Computed values

Crystal & Space group & Case & Functional & Remark & Isotropic hyperfine parameter a for ¹¹B [MHz] & A_dip(¹¹B) (A∥ = A_iso + 2A_dip) [MHz] \\
\hline
h-boron nitride & P6₃/mmc, #194 & Vac_N–Si_B center, at the measured lattice, charge -1, spin 1/2, about C2 symmetry, nucleus: B with 3 N at 1.43 to 1.47 Å, 3.02 Å from the atom with the most spin, mean of 2 alike & HSE06 & in a test radical the isotropic part was over 25% off the all-electron value & 2.71 & 0.59 \\